Simulation summary

MS2 predicts that Pt3Pd3Si2Ge (space group P-6) (remark: doubtful: it includes the strain energy of another functional's geometry) has an energy of mixing from PtPdSi and PtPdGe in the P-62m structure of -14.44 meV/atom.